Calculated properties

According to transition-state theory on optB88-vdW//r²SCAN+rVV10, the reaction [C6H6N]* + ZnEt2 → Et* + [C6H6N]ZnEt (ZnEt2 = diethylzinc) at a full inhibitor layer of aniline (bound by aniline + OH* → C6H6N* + H2O; 4.2 per nm²), less one molecule per cell, on amorphous HfO2 film surface with an areal OH density of 6.7/nm² (1.19 nm² cell, gas at 10 Pa) (remark: not checked against measurements; no saddle was found; one patch of a glass that a learned potential made; the products lie above the transition state; with estimated vibrations) has a log10 of the net rate per site in s⁻¹ at 150 °C, ignoring competing reactions of -11.2, a log10 of the net rate per site in s⁻¹ at 250 °C, ignoring competing reactions of -8.3 and a log10 of the net rate per site in s⁻¹ at 350 °C, ignoring competing reactions of -6.3.
According to optB88-vdW//r²SCAN+rVV10, the reaction MoH(C5H5)2* + H2 → MoH2(C5H5)* + CpH on amorphous Ta2O5 carrying chemisorbed O-MoH(C5H5)2* (from MoCp2H2 + O-H*, H2 eliminated), 4.7 OH per nm² (1.27 nm² cell) (remark: not checked against measurements; one patch of a glass that a learned potential made; the precursor's own reaction is doubtful; the slab has a lower form) has an activation barrier relative to the adsorbed state of 1.99 eV, a ΔETS (vs. separated reactants) of 1.89 eV, a final-state energy with products adsorbed, relative to reactants at infinite separation of 0.55 eV, a reaction energy including product desorption, relative to the separated reactants of 2.11 eV, an energy of the separated products relative to the separated reactants, with surface annealing of 1.87 eV and a byproduct desorption energy, E_des of 1.55 eV.